SrCa5Sn3 (Imm2) by r2SCAN -> density 3.22 g/cm³, cohesive energy 3.19 eV/atom
TiAuSn (F4̄3m) by PBE -> net moment 0.28 μB per atom
NaBiHf₂O₆ (R3) by HSE06 -> calculated least direct gap 4.38 eV
TiTaO4 (I-4m2) by r2SCAN (remark: the magnetic order is undecided) -> net moment 0.13 μB per atom